Calculated properties

Within r2SCAN meta-GGA, an O atom (bonded to 1 In, 1 Ga and 1 Zn; 2.81 Å from the defect) at an O vacancy holding two H (charge 0; as two H on metals; the missing O was bonded to 1 In, 1 Ga and 1 Zn; nearest metals Ga at 1.7 Å, Zn at 1.8 Å, In at 2.7 Å, Zn at 2.8 Å and In at 3.5 Å) in low-density a-InGaZnO4 (ρ = 5.24 g/cm³) (remark: not checked against measurements; a learned potential made the glass; with the core hole its sign may differ) is found to have an initial-state O 1s binding-energy shift (relative to its element's mean in the defect-free film) of -0.21 eV and an initial-state O 1s binding-energy shift (relative to the same atom without the defect) of -0.05 eV.

Within r2SCAN meta-GGA, an O atom (bonded to 2 In and 1 Ga; 3.37 Å from the defect) at interstitial H (charge -1; as a hydroxyl; nearest metals In at 2.4 Å, In at 2.5 Å, Ga at 2.6 Å, Zn at 2.7 Å and Zn at 2.8 Å) in amorphous In-Ga-Zn oxide (In:Ga:Zn = 3:1:2) (remark: not checked against measurements; a learned potential made the glass; metals trap two of the electrons, and in HSE06 such forms are almost never as stable as charge +1; without the cell's charged background, about 0.2 eV higher per unit of positive charge; with the core hole its sign may differ) is found to have an initial-state O 1s binding-energy shift (relative to its element's mean in the defect-free film) of 0.15 eV and an initial-state O 1s binding-energy shift (relative to the same atom without the defect) of -0.31 eV.

Within r2SCAN meta-GGA, an O atom (bonded to 4 In; 2.58 Å from the defect) at interstitial H (charge +1; as a hydroxyl; nearest metals Ga at 2.4 Å, In at 2.5 Å, Ga at 2.5 Å, In at 2.5 Å and In at 2.6 Å) in amorphous In-Ga oxide (In:Ga = 3:1) (remark: not checked against measurements; a learned potential made the glass; the structure isn't a minimum in HSE06; without the cell's charged background, about 0.2 eV higher per unit of positive charge; with the core hole its sign may differ) is found to have an initial-state O 1s binding-energy shift (relative to its element's mean in the defect-free film) of -0.08 eV and an initial-state O 1s binding-energy shift (relative to the same atom without the defect) of 0.18 eV.

Within r2SCAN meta-GGA, an O atom (of a hydroxyl; neighbours Zn at 2.03 Å (which has 3 O), In at 2.18 Å (5 O), In at 2.36 Å (6 O); H at 1.002 Å; 1.0 Å from the defect) at interstitial H (charge -1; as a hydroxyl; nearest metals Zn at 2.4 Å, In at 2.6 Å, Zn at 2.6 Å, In at 2.7 Å and Zn at 2.9 Å) in amorphous mixed oxide of indium, gallium and zinc in the atomic proportions 5:1:3 (remark: not checked against measurements; a learned potential made the glass; it may ionize in a larger cell; metals trap two of the electrons, and in HSE06 such forms are almost never as stable as charge +1; includes a lasting rearrangement of the glass; without the cell's charged background, about 0.2 eV higher per unit of positive charge; with the core hole its sign may differ) is found to have an initial-state O 1s binding-energy shift (relative to its element's mean in the defect-free film) of 0.46 eV and an initial-state O 1s binding-energy shift (relative to the same atom without the defect) of 0.12 eV.

Within r2SCAN meta-GGA, an O atom (bonded to 2 In and 2 Zn; 3.06 Å from the defect) at interstitial H (charge -1; as H on metal; nearest metals Zn at 1.7 Å, Zn at 1.7 Å, Zn at 2.7 Å, In at 2.9 Å and Zn at 3.0 Å) in amorphous mixed oxide of indium, gallium and zinc in the atomic proportions 1:1:2 (remark: not checked against measurements; a learned potential made the glass; usually not the lowest form at this charge; without the cell's charged background, about 0.2 eV higher per unit of positive charge; with the core hole its sign may differ) is found to have an initial-state O 1s binding-energy shift (relative to its element's mean in the defect-free film) of 0.49 eV and an initial-state O 1s binding-energy shift (relative to the same atom without the defect) of -0.01 eV.

An O atom (bonded to 1 In, 1 Ga and 1 Zn; 3.80 Å from the defect) at interstitial H (charge -1; as a hydroxyl; nearest metals Ga at 2.4 Å, In at 2.6 Å, In at 2.6 Å, In at 2.6 Å and In at 2.9 Å) in amorphous In-Ga-Zn oxide (In:Ga:Zn = 2:2:1) was studied in r2SCAN meta-GGA (remark: not checked against measurements; a learned potential made the glass; it may ionize in a larger cell; metals trap two of the electrons, and in HSE06 such forms are almost never as stable as charge +1; without the cell's charged background, about 0.2 eV higher per unit of positive charge; with the core hole its sign may differ), where its initial-state O 1s binding-energy shift (relative to its element's mean in the defect-free film) equals -0.05 eV and its initial-state O 1s binding-energy shift (relative to the same atom without the defect) equals -0.02 eV.

Within r2SCAN meta-GGA, an O atom (bonded to 1 In, 1 Ga and 1 Zn; 2.65 Å from the defect) at an O vacancy holding two H (charge +2; as one H on metal and a hydroxyl; the missing O was bonded to 2 In and 2 Zn; nearest metals Zn at 1.9 Å, In at 2.2 Å, In at 2.2 Å, Zn at 2.6 Å and Zn at 3.5 Å) in amorphous In-Ga-Zn oxide (In:Ga:Zn = 2:1:1) (remark: not checked against measurements; a learned potential made the glass; without the cell's charged background, about 0.2 eV higher per unit of positive charge; with the core hole its sign may differ) is found to have an initial-state O 1s binding-energy shift (relative to its element's mean in the defect-free film) of -0.17 eV and an initial-state O 1s binding-energy shift (relative to the same atom without the defect) of 0.21 eV.